Calculated properties

Sr4Ca4Mg3Ag (P1, triclinic), at 2 GPa
functional: DFT (r2SCAN)
remark: doubtful: the cells may differ in a second way, such as a distortion that only some of them made, so their differences needn't come from the stated change
cell volume per atom: 35 Å³/atom